Simulation summary

r2SCAN predicts that an O atom (bonded to 1 In, 1 Ga and 1 Zn at 1.82 to 2.20 Å) in non-crystalline InGaZnO4 formed by cooling at 3 kelvin per picosecond (pristine structure from quench run 6) (remark: such values missed their lab check; a learned potential made the glass) has a C_Q (e²qQ/h) of ¹⁷O of -2.67 MHz and an electric field gradient asymmetry parameter of 0.51. HISS gives the germanium–zirconium complex (Ge_Si–Zr_Si) in α-quartz SiO2 (spin state with total moment 0 μB for defect charge 0 and 1 μB for defect charge -1) (remark: the same atoms are lower as another defect; the pair isn't bound at some charges; this method missed its lab check) an acceptor level (0/-1) above E_v of 7.70 eV and an acceptor level (0/-1) below E_c of 1.27 eV. TASK on r²SCAN geometries gives InGaZnO4 (R3m) containing 1.4×10²¹ cm⁻³ of Ce_Zn defects (11.1% of Zn sites) (periodically doped crystal, Ga and Zn segregated by layer, neutral dopants, cell held at the pristine r2SCAN size and shape, no spin-orbit interaction) (remark: the same calculation in HSE06 missed its lab check) a band-filling shift of the absorption edge for as many electrons in the rigid bands of the dopant-free host of 1.265 eV, an optical mass for the same number of electrons added to the frozen bands of the undoped host of 0.476 m₀ and a bare plasma energy for the same number of electrons in the rigid bands of the undoped host of 1.99 eV. harmonic transition-state theory on optB88-vdW//rev-vdW-DF2 predicts that the step MoF6* + Si* → MoF5* + SiF* on Mo(321) with a preadsorbed Si coverage of 5.4 nm⁻² (1.11 nm² of surface per periodic cell) (remark: the same calculation in rev-vdW-DF2 missed its lab check on clean surfaces' barriers; the barrier may be too low, as DFT didn't follow the whole path; DFT didn't follow the whole path; may be too fast, as any rise to the separated fragments isn't counted) has a log10 k_fwd (s⁻¹ per site, unit coverages) at 200 °C of 7.3, a log10 k_fwd (s⁻¹ per site, unit coverages) at 300 °C of 8.3 and a log10 k_fwd (s⁻¹ per site, unit coverages) at 400 °C of 9.0. LC-ωPBE-D3(BJ)/SMD//B3LYP-D4 predicts that the aqueous cleavage of the Sn-O bond of Sn(CH3)(OH)2-OSn(OH)2CH3 (a cluster model of a tin-oxo resist) by HCl (3 further explicit waters, etchant at 1 mol/L, its parts already together, an alternative to the lowest path found, a path on which the metal first binds the new group) (remark: this method missed its lab check; the vibrations don't confirm a saddle; the metal has fewer neighbors than in many solids, so may react far more easily than its film; the metal may hold too few waters; ωB97M-V's barriers on metals are below measured ones; forms with a further bridge, which can be much lower, were left out) has a ΔG‡ at 25 °C (maximum rise in G from the reactants or any prior minimum) of 17.2 kJ/mol. RPBE on r²SCAN geometries gives an added Pd atom in a-Ni55W45 (largest-void insertion with ionic relaxation, mean of the per-site values) (remark: not checked against measurements; a learned potential made the glass) a solution energy with respect to elemental bulk Pd of 0.10 eV. HISS gives a nitrogen dangling bond with two Si neighbours and one Ga neighbour plus an added F atom, near the interface of Si3N4 grown on the polar faces of GaN (1.1 Å deep in a-Si3N4 on Ga-face GaN (0001), interface 1) (remark: one site in one model; a metastable level in HSE06; the glass itself may hold the carrier; a lower structure may be missing; a nearby site is lower; a lower state of another sort isn't counted; the defect moves or rebonds away from this site; the carrier is trapped on other atoms nearby; the same calculation in HSE06 missed its lab check) a Fermi level position above the GaN VBM where the stable charge state changes between +1 and 0 of 0.54 eV. HSE06 gives the lanthanum–tantalum complex (La_Hf–Ta_Hf) in monoclinic HfO2 (charge +1, spin 1/2, about C1 symmetry, nucleus: O with 1 O at 2.09 Å and 4 Hf at 2.21 to 2.49 Å, 2.09 Å from the atom with the most spin) a ¹⁷O isotropic hyperfine coupling constant of -75.0 MHz, an electron–nuclear dipolar coupling constant T for ¹⁷O (A∥ = A_iso + 2T) of -76.4 MHz, an eQV_zz/h at the ¹⁷O nucleus of -7.25 MHz, an asymmetry parameter η of 0.04, a N↑ − N↓ in the atom's Voronoi cell of 0.469 electrons and a s contribution to the site's PAW-sphere spin magnetisation of 0.012 electrons. r²SCAN with half a core hole gives an O atom (of a hydroxyl; neighbours In at 2.16 Å (which has 6 O), In at 2.30 Å (5 O), In at 2.37 Å (6 O); H at 0.979 Å; 0.98 Å from the defect) at interstitial H (charge +1; as a hydroxyl; nearest metals In at 2.5 Å, In at 2.5 Å, In at 2.6 Å, In at 3.1 Å and Ga at 3.3 Å) in amorphous In-Ga-Zn oxide (In:Ga:Zn = 3:2:1) (1 eV broadening, energy scale calibrated to ZnO's measured peak) (remark: such values missed their lab check; a learned potential made the glass) an O K-edge onset energy (σ = 0.25 Mb) of 533.23 eV, a spectral centroid E_c of the oxygen K-edge absorption in the range 528 to 548 eV of 539.85 eV, a 1st peak energy in O K-XANES (of 2 peaks) of 535.2 eV and an absorption peak position E_peak at the O K edge (peak 2 of 2) of 539.5 eV. ωB97X-D3(BJ) predicts that the product complex of the gas-phase protolysis MnCp2 + PH3 → Mn(PH2)Cp + CpH (sextet) has a H-C bond distance (bond that forms during the reaction) of 1.10 Å and a Mayer bond order of the new H–C bond made by the reaction of 0.91. PBEsol gives a 2-atom Fe cluster on the bare InP(110) surface (most stable isomer identified, with any surface reaction) (remark: the same calculation in r2SCAN+rVV10 missed its lab check; an atom lies within the surface; the lowest form lies wholly beneath the top layer; it reacts with the surface, and a lower structure may well be missing) a cluster binding energy per atom vs. separated adatoms on the surface (positive = bound) of 0.32 eV, a formation energy per atom relative to the bulk metal of 1.04 eV and a mean adsorption energy per atom relative to free atoms (positive = exothermic) of 4.62 eV. HSE06 gives the nitrogen–nitrogen complex (N_O–N_O) in bixbyite Y2O3 (defect charge +1, electron spin 1/2, point symmetry ~C2) a sum of N atomic spin populations of 0.89 electrons, a sum of O atomic spin populations of 0.02 electrons and a sum of Y atomic spin populations of 0.09 electrons. Experimentally, TiN (Fm-3m) has a work function of 3.74 eV (approximate value). PBEsol gives a (243)-oriented surface of titanium nitride TiN [No. 225] (unreconstructed step, vicinal (111) with Ti-terminated terraces, second-lowest-energy edge in PBEsol at midway chemical potentials, least-coordinated atom Ti (2 neighbours), stoichiometric) (remark: not checked against measurements) a work function Φ of 3.90 eV. r2SCAN gives the Σ3 (112)[1-10] symmetric tilt grain boundary in bcc W (20-site bicrystal supercell, smallest width 2.7 Å, 13 Å between boundaries, stretched along the boundary normal at 0 K with lateral dimensions fixed, 450 eV energy cutoff) a mean lateral stress at the peak normal stress (tension positive) of 31.2 GPa and a shear component of the traction on the boundary plane at the maximum normal stress of 0.0 GPa. PBEsol gives N,F-codoped tetragonal ZrO2 (P42/nmc) with anion-site fractions of 3.12% N and 3.12% F (unstrained Zr32O60N2F2 supercell) (remark: the same calculation in r2SCAN+rVV10 missed its lab check) an E − E_Pca2_1 of 31.9 meV per formula unit. HSE06 on r²SCAN geometries gives an O atom (bonded to 4 In; 3.14 Å from the defect) at an O vacancy (charge 0; the missing O was bonded to 2 In and 1 Zn; nearest metals Zn at 1.7 Å, In at 2.1 Å, In at 2.5 Å, Zn at 2.7 Å and In at 3.0 Å) in non-crystalline In-Zn oxide of metal composition In:Zn = 5:1 (remark: such values missed their lab check; a learned potential made the glass; it may ionize in a larger cell) a C_Q (e²qQ/h) of ¹⁷O of 3.74 MHz. r²SCAN+rVV10 on rescaled r²SCAN geometries predicts that interstitial S in CoSi [P213] (under 1 bar of S2, if no compound forms) (remark: not checked against measurements; the small cell strains the interstitial, raising its energy) has a log10 of the sulfur solubility (atoms per host atom) at 100 °C of -91.0, a log10 of the sulfur solubility (atoms per host atom) at 400 °C of -52.7 and a log10 of the sulfur solubility (atoms per host atom) at 800 °C of -34.9. r²SCAN on HSE06 geometries gives interstitial C in diamond-cubic Ge [Fd-3m] (at the measured lattice, charge +1, spin 1/2, about C2v symmetry, nucleus: Ge with 4 Ge at 2.43 to 2.45 Å, 7.04 Å from the atom with the most spin, mean of 4 alike) a N↑ − N↓ in the atom's Voronoi cell of 0.004 electrons. r2SCAN gives an O atom (bonded to 1 In and 2 Ga; 2.74 Å from the defect) at an O vacancy with one H 2.2 Å away (charge -1; as H on metal; the missing O was bonded to 2 In and 2 Ga; the metals nearest to the vacant site are In at 1.5 Å, Zn at 1.7 Å, In at 2.3 Å, Ga at 2.8 Å and Ga at 3.7 Å) in amorphous In-Ga-Zn-O (In:Ga:Zn = 4:2:3) (remark: such values missed their lab check; a learned potential made the glass; metals trap two of the electrons, and in HSE06 such forms are almost never as stable as charge +1) a C_Q (e²qQ/h) of ¹⁷O of 5.28 MHz and an electric field gradient asymmetry parameter of 0.43. r²SCAN ΔSCF gives an O atom (neighbours Ga at 1.81 Å (which has 4 O), In at 2.07 Å (6 O), In at 2.17 Å (5 O)) in amorphous In-Ga oxide (In:Ga = 1:1) (defect-free, quenched sample 5) (remark: not checked against measurements; a learned potential made the glass) a core-electron binding energy shift ΔCEBE of O 1s from the O mean in the defect-free film of -0.28 eV. r²SCAN+rVV10 predicts that a single In adatom at a close-packed step of Pt(100) (remark: this method missed its lab check on metal adatoms; the program warned about an electronic state) has a ΔE_ads at the bottom of the step, from the free atom (negative for exothermic adsorption) of -4.966 eV. DD-r²SCAN predicts that B on Si's site next to C on Si's site in 3C-SiC [F-43m] (in its lowest form at each charge) (remark: the pair may not be bound; not checked against measurements) has a defect relaxation volume in charge state -1 at E_F = E_VBM of -15.5 Å³, a relaxation volume ΔV_rel of the -1 charge state, Fermi energy at the conduction band edge of -15.2 Å³, a (dE_f/dε_∥)_min over orientations, (001) biaxial strain, tension positive, q = -1, E_F = E_VBM of 305 meV/%, a (dE_f/dε_∥)_max over orientations, (001) biaxial strain, tension positive, q = -1, E_F = E_VBM of 311 meV/%, a rate of change of the formation energy with uniaxial-stress tensile strain along [110], q = -1, Fermi energy at the valence band edge, lowest value over orientations of 162 meV/% and a strain coefficient of the formation energy (tension positive) for uniaxial loading along [110] with free lateral relaxation, most positive over orientations, charge -1, Fermi level at E_V of 166 meV/%. r²SCAN+rVV10//rev-vdW-DF2 gives *Al(CH3)F → *AlF + *CH3 on the Al-terminated (100) facet of NiAl (remark: the same calculation in rev-vdW-DF2 missed its lab check) an energy barrier for the surface reaction from the adsorbed initial state of 0.66 eV. HSE06 on r²SCAN geometries gives an In atom (neighbours O at 2.12, 2.13, 2.15, 2.15, 2.31 and 2.33 Å; nearest metal Ga at 3.11 Å; 4.89 Å from the defect) at an O vacancy (charge +1; the missing O was bonded to 1 In and 2 Ga; nearest metals Ga at 1.6 Å, In at 1.8 Å, Ga at 2.6 Å, Ga at 3.3 Å and In at 3.4 Å) in non-crystalline In-Ga oxide of metal composition In:Ga = 1:2 (remark: not checked against measurements; a learned potential made the glass; this method's Ga and In couplings were 30 to 70% too small in two measured radicals; the isotropic part lacks core polarization; this form is never the stable one in HSE06) a ¹¹⁵In Fermi contact hyperfine coupling of 36.2 MHz, a principal ¹¹⁵In hyperfine coupling constant of least magnitude of 34.4 MHz, a ¹¹⁵In HFCC (intermediate-magnitude principal component) of 34.6 MHz and a strongest principal hyperfine coupling to the indium-115 nucleus of 39.5 MHz.